compound  space group  system  measured  functional  remark  result
skutterudite Ge<sub>3</sub>Ir<sub>2</sub>Se<sub>3</sub>  -  -  -  DFT-r2SCAN  -  volume 19.9 Å3/atom
AlWO<sub>4</sub>  C2/m  temperature: 300  -  DFT-HSE06  -  lattice thermal conductivity along the most conductive direction at 300 K from the Boltzmann transport equation with HSE06 44.95 W/(m·K); Tr(κ<sub>L</sub>)/3 of the isotope-pure crystal at 300 K from the phonon Boltzmann equation with HSE06 32.63 W/(m·K); four-phonon scattering fraction for heat-carrying phonons at 300 K (BTE, HSE06) 2.0 %; κ-weighted median phonon MFP (HSE06, BTE, 300 K) 71.9 nm; a-axis lattice thermal conductivity at 300 K (BTE, HSE06) 24.85 W/(m·K); b-axis lattice thermal conductivity at 300 K (HSE06, phonon BTE) 44.95 W/(m·K)
Sr<sub>2</sub>Zr<sub>7</sub>O<sub>16</sub>  P-31m  -  -  DFT-r2SCAN  -  theoretical density 5.53 g/cm^3; cohesive energy 7.18 eV/atom
LiScNiSi (111)  F-43m  without spin polarization  -  DFT-r2SCAN  may be polar  surface energy 1.47 J/m²
Y<sub>3</sub>RuSe<sub>2</sub>  Immm  -  -  DFT-r2SCAN  -  volume 24.1 Å3/atom
ScBr<sub>3</sub> (scandium bromide)  R-3c  -  -  r²SCAN with the gap of HSE06, with independent particles  -  maximum principal index of refraction at λ = 450 nm 2.31
Li<sub>5</sub>Al<sub>10</sub>Nb<sub>3</sub>V<sub>2</sub>N<sub>20</sub>  P2<sub>1</sub>  -  -  DFT-r2SCAN  -  volume 11.1 Å3/atom
PbFCl-type terbium oxychloride  -  -  formation enthalpy -985 kJ/mol (298 K)  DFT-r2SCAN  -  formation enthalpy -3.46 eV/atom